Relaxed structures from a DFT study of Si on C's site next to interstitial C in C (Fd-3m)

They can include metastable forms, forms that only their symmetry keeps from distorting, and reference structures, such as a clean host or a free molecule. Many lattices were held, and may come from another functional. Learned potentials proposed many of the starting structures, and made any amorphous part.

A supercell with the defect (96 C and 1 Si atoms, charge +1, net moment 1 μB), relaxed in r2SCAN:
97
Lattice="-7.1196 3.5598 3.5598 -7.1196 -5.3397 1.7799 0 1.7799 8.8994" pbc="T T T"
C -4.017 -2.232 1.313
C -2.226 -0.437 1.315
C -4.896 -3.116 2.219
C -3.132 -1.351 2.16
C -4.934 0.471 2.158
C -1.326 0.452 2.189
C -4.084 -0.411 2.986
C -7.555 -3.996 3.103
C -5.81 -2.215 3.085
C -7.542 -0.455 3.148
C -5.763 1.339 3.122
C -2.221 1.356 3.061
C -3.187 0.465 3.826
C -4.992 -1.221 3.887
C -10.239 -3.105 3.983
C -6.679 -3.116 4.006
C -8.451 -1.357 4.007
C -6.666 0.462 4.011
C -8.448 2.235 4.012
C -4.87 2.217 4.005
C -2.312 -0.593 4.28
C -11.111 -2.237 4.888
C -7.562 -2.241 4.902
Si -3.937 -2.16 4.884
C -9.334 -0.477 4.869
C -5.799 -0.42 4.892
C -7.542 1.336 4.867
C -3.98 1.31 4.898
C -5.754 3.112 4.882
C -2.167 -0.359 5.547
C -8.422 0.399 5.706
C -6.639 2.224 5.747
C -8.466 -3.134 5.794
C -10.231 -1.363 5.767
C -13.781 -1.329 5.789
C -6.672 -1.347 5.788
C -4.888 0.439 5.805
C -3.099 2.219 5.798
C -1.251 0.546 5.984
C -3.08 -1.235 6.133
C -9.295 1.247 6.53
C -11.108 -0.473 6.644
C -7.523 3.104 6.597
C -7.569 -4.012 6.698
C -9.337 -2.239 6.677
C -5.807 -2.233 6.71
C -7.554 -0.46 6.66
C -5.777 1.34 6.672
C -4.054 -0.393 6.831
C -2.227 1.405 6.782
C -8.397 2.138 7.346
C -10.113 0.348 7.441
C -6.683 -3.113 7.592
C -8.432 -1.358 7.567
C -12.006 -1.34 7.566
C -4.933 -1.334 7.622
C -6.68 0.442 7.558
C -4.9 2.23 7.57
C -6.699 3.978 7.561
C -3.137 0.494 7.657
C -9.315 -0.473 8.433
C -7.586 1.346 8.423
C -11.123 -2.226 8.456
C -7.561 -2.226 8.472
C -12.925 -0.465 8.466
C -5.811 -0.44 8.475
C -0.432 1.35 8.476
C -4.018 1.366 8.494
C -5.794 3.117 8.451
C -10.236 -1.333 9.342
C -8.469 0.456 9.335
C -4.921 0.452 9.347
C -6.698 2.238 9.33
C -8.452 -3.072 9.399
C -6.688 -1.328 9.357
C -12.091 0.375 9.429
C -3.126 2.249 9.354
C -5.783 -2.222 10.238
C -7.58 -0.434 10.228
C -5.818 1.341 10.208
C -4.015 3.13 10.219
C -9.346 -2.199 10.254
C -11.133 -0.463 10.254
C -7.504 3.109 10.328
C -9.303 1.311 10.351
C -12.018 -1.339 11.129
C -8.461 -1.32 11.126
C -6.7 0.446 11.107
C -10.241 0.427 11.159
C -8.416 2.212 11.202
C -6.642 4.018 11.168
C -9.339 -0.451 12.019
C -12.895 -0.444 12.026
C -11.131 1.328 12.035
C -9.337 3.122 12.051
C -12.014 0.442 12.916
C -10.238 2.213 12.907

A supercell with the defect (96 C and 1 Si atoms, charge +1, net moment 1 μB), relaxed in HSE06:
97
Lattice="-7.1196 3.5598 3.5598 -7.1196 -5.3397 1.7799 0 1.7799 8.8994" pbc="T T T"
C -4.018 -2.232 1.313
C -2.226 -0.437 1.316
C -4.896 -3.116 2.219
C -3.131 -1.351 2.162
C -4.934 0.471 2.157
C -1.326 0.451 2.19
C -4.084 -0.411 2.986
C -7.556 -3.996 3.103
C -5.812 -2.215 3.084
C -7.543 -0.455 3.147
C -5.763 1.339 3.122
C -2.222 1.353 3.063
C -3.19 0.462 3.829
C -4.995 -1.219 3.884
C -10.238 -3.106 3.983
C -6.679 -3.116 4.006
C -8.451 -1.357 4.007
C -6.667 0.462 4.01
C -8.448 2.235 4.011
C -4.869 2.216 4.005
C -2.312 -0.599 4.283
C -11.111 -2.238 4.888
C -7.562 -2.241 4.902
Si -3.938 -2.161 4.882
C -9.334 -0.477 4.869
C -5.801 -0.419 4.892
C -7.543 1.336 4.867
C -3.981 1.309 4.899
C -5.754 3.112 4.882
C -2.165 -0.355 5.549
C -8.422 0.398 5.705
C -6.639 2.224 5.747
C -8.465 -3.134 5.794
C -10.231 -1.363 5.766
C -13.781 -1.329 5.789
C -6.672 -1.347 5.787
C -4.89 0.439 5.806
C -3.099 2.219 5.798
C -1.246 0.55 5.984
C -3.082 -1.23 6.134
C -9.295 1.248 6.53
C -11.108 -0.474 6.643
C -7.523 3.104 6.597
C -7.567 -4.011 6.698
C -9.337 -2.239 6.677
C -5.807 -2.232 6.711
C -7.554 -0.459 6.66
C -5.778 1.34 6.672
C -4.056 -0.391 6.831
C -2.226 1.405 6.782
C -8.393 2.136 7.347
C -10.11 0.346 7.438
C -6.682 -3.112 7.592
C -8.431 -1.359 7.567
C -12.006 -1.34 7.566
C -4.934 -1.334 7.623
C -6.68 0.442 7.557
C -4.9 2.231 7.57
C -6.698 3.979 7.561
C -3.136 0.494 7.656
C -9.314 -0.474 8.433
C -7.585 1.345 8.422
C -11.122 -2.226 8.456
C -7.561 -2.226 8.473
C -12.925 -0.465 8.466
C -5.812 -0.441 8.475
C -0.432 1.349 8.475
C -4.018 1.367 8.494
C -5.794 3.117 8.451
C -10.236 -1.333 9.342
C -8.47 0.456 9.334
C -4.92 0.452 9.347
C -6.697 2.237 9.33
C -8.452 -3.072 9.399
C -6.688 -1.328 9.358
C -12.093 0.373 9.432
C -3.125 2.249 9.354
C -5.783 -2.222 10.237
C -7.581 -0.434 10.227
C -5.818 1.341 10.208
C -4.015 3.13 10.219
C -9.346 -2.199 10.254
C -11.133 -0.463 10.255
C -9.304 1.312 10.347
C -7.504 3.109 10.327
C -12.018 -1.339 11.13
C -8.461 -1.32 11.126
C -6.701 0.446 11.106
C -10.241 0.428 11.158
C -8.417 2.213 11.2
C -6.642 4.017 11.168
C -9.339 -0.451 12.019
C -12.895 -0.444 12.026
C -11.131 1.329 12.034
C -9.338 3.122 12.05
C -12.014 0.442 12.916
C -10.238 2.213 12.907

A supercell with the defect (96 C and 1 Si atoms, charge +1, net moment 1 μB), relaxed in PBEsol:
97
Lattice="-7.1196 3.5598 3.5598 -7.1196 -5.3397 1.7799 0 1.7799 8.8994" pbc="T T T"
C -4.019 -2.234 1.311
C -2.227 -0.438 1.315
C -4.897 -3.117 2.218
C -3.133 -1.352 2.16
C -1.327 0.45 2.19
C -4.938 0.471 2.154
C -4.092 -0.416 2.979
C -7.556 -3.996 3.104
C -5.816 -2.218 3.082
C -7.544 -0.455 3.145
C -5.761 1.338 3.124
C -2.22 1.343 3.068
C -3.203 0.442 3.832
C -5.004 -1.221 3.878
C -10.241 -3.111 3.987
C -6.679 -3.117 4.005
C -8.451 -1.358 4.007
C -6.668 0.462 4.009
C -8.448 2.235 4.011
C -4.867 2.213 4.008
C -2.316 -0.608 4.293
C -11.111 -2.24 4.889
C -7.563 -2.243 4.903
Si -3.934 -2.155 4.876
C -9.335 -0.478 4.868
C -5.803 -0.421 4.892
C -7.543 1.337 4.866
C -3.981 1.304 4.9
C -5.754 3.112 4.883
C -2.158 -0.332 5.557
C -8.421 0.398 5.703
C -6.64 2.224 5.748
C -8.465 -3.139 5.797
C -10.23 -1.365 5.766
C -13.78 -1.329 5.791
C -6.673 -1.348 5.787
C -4.893 0.439 5.806
C -3.096 2.215 5.798
C -1.224 0.554 5.993
C -3.082 -1.209 6.132
C -9.296 1.247 6.527
C -11.108 -0.475 6.642
C -7.523 3.108 6.597
C -7.56 -4.009 6.701
C -9.336 -2.241 6.677
C -5.805 -2.23 6.712
C -7.555 -0.459 6.66
C -5.78 1.341 6.672
C -4.064 -0.388 6.833
C -2.22 1.407 6.782
C -8.394 2.137 7.347
C -10.108 0.342 7.434
C -6.679 -3.111 7.593
C -8.431 -1.36 7.566
C -12.005 -1.34 7.566
C -4.936 -1.333 7.624
C -6.681 0.443 7.558
C -4.9 2.231 7.569
C -6.696 3.981 7.562
C -3.135 0.496 7.656
C -9.314 -0.474 8.432
C -7.587 1.348 8.421
C -11.121 -2.228 8.455
C -7.559 -2.226 8.473
C -12.922 -0.463 8.464
C -5.814 -0.439 8.476
C -4.019 1.368 8.494
C -5.793 3.117 8.45
C -10.235 -1.333 9.341
C -8.472 0.458 9.33
C -4.921 0.452 9.346
C -6.698 2.239 9.33
C -8.449 -3.07 9.402
C -6.689 -1.327 9.358
C -12.092 0.375 9.434
C -3.126 2.249 9.354
C -5.783 -2.222 10.237
C -7.583 -0.433 10.226
C -5.821 1.341 10.205
C -4.015 3.129 10.22
C -9.346 -2.198 10.255
C -11.132 -0.463 10.254
C -9.306 1.314 10.338
C -7.496 3.113 10.332
C -12.018 -1.339 11.13
C -8.461 -1.32 11.127
C -6.704 0.446 11.104
C -10.243 0.43 11.155
C -8.417 2.215 11.198
C -6.636 4.018 11.173
C -9.338 -0.452 12.02
C -12.893 -0.444 12.028
C -11.131 1.329 12.033
C -9.338 3.122 12.048
C -7.55 4.91 12.037
C -12.013 0.442 12.917
C -10.238 2.213 12.905

A supercell with the defect (96 C and 1 Si atoms, charge +1, net moment 1 μB), relaxed in RPBE:
97
Lattice="-7.1196 3.5598 3.5598 -7.1196 -5.3397 1.7799 0 1.7799 8.8994" pbc="T T T"
C -4.018 -2.233 1.312
C -2.227 -0.437 1.316
C -4.897 -3.116 2.218
C -3.133 -1.352 2.161
C -4.937 0.472 2.155
C -1.326 0.45 2.191
C -4.09 -0.415 2.981
C -7.556 -3.996 3.104
C -5.814 -2.217 3.083
C -7.543 -0.455 3.146
C -5.762 1.338 3.123
C -2.22 1.346 3.067
C -3.2 0.449 3.832
C -5.001 -1.221 3.881
C -10.24 -3.109 3.986
C -6.678 -3.117 4.006
C -8.451 -1.358 4.007
C -6.667 0.462 4.009
C -8.448 2.235 4.011
C -4.868 2.214 4.007
C -2.321 -0.612 4.29
C -11.111 -2.239 4.889
C -7.562 -2.242 4.903
Si -3.932 -2.154 4.877
C -9.335 -0.478 4.868
C -5.802 -0.421 4.892
C -7.542 1.337 4.866
C -3.981 1.305 4.9
C -5.754 3.112 4.883
C -2.162 -0.34 5.554
C -8.421 0.397 5.704
C -6.639 2.224 5.748
C -8.464 -3.137 5.796
C -10.23 -1.365 5.766
C -13.78 -1.329 5.791
C -6.672 -1.347 5.787
C -4.892 0.439 5.806
C -3.098 2.216 5.798
C -1.231 0.552 5.988
C -3.084 -1.217 6.134
C -9.296 1.247 6.527
C -11.109 -0.474 6.643
C -7.523 3.108 6.597
C -7.562 -4.009 6.699
C -9.336 -2.24 6.677
C -5.805 -2.23 6.711
C -7.554 -0.46 6.66
C -5.779 1.341 6.672
C -4.062 -0.389 6.833
C -2.223 1.406 6.781
C -8.393 2.136 7.347
C -10.11 0.344 7.436
C -6.68 -3.111 7.592
C -8.431 -1.359 7.566
C -12.005 -1.339 7.566
C -4.936 -1.334 7.624
C -6.681 0.443 7.558
C -4.9 2.231 7.569
C -6.696 3.981 7.561
C -3.135 0.495 7.656
C -9.314 -0.474 8.433
C -7.586 1.347 8.421
C -11.121 -2.227 8.455
C -7.559 -2.226 8.473
C -12.922 -0.463 8.464
C -5.813 -0.44 8.476
C -0.431 1.35 8.476
C -4.019 1.368 8.494
C -5.793 3.117 8.45
C -10.235 -1.333 9.341
C -8.471 0.458 9.331
C -4.921 0.452 9.346
C -6.698 2.238 9.329
C -8.45 -3.071 9.401
C -6.689 -1.327 9.358
C -12.09 0.377 9.43
C -3.125 2.249 9.354
C -5.783 -2.222 10.238
C -7.582 -0.433 10.227
C -5.82 1.341 10.206
C -4.015 3.129 10.219
C -9.346 -2.198 10.255
C -11.132 -0.462 10.253
C -9.305 1.312 10.341
C -7.498 3.111 10.33
C -12.018 -1.338 11.129
C -8.461 -1.32 11.126
C -6.703 0.446 11.104
C -10.243 0.429 11.156
C -8.417 2.215 11.198
C -6.638 4.018 11.171
C -9.338 -0.452 12.02
C -12.893 -0.443 12.027
C -11.131 1.329 12.034
C -9.338 3.122 12.049
C -12.013 0.442 12.917
C -10.238 2.213 12.906
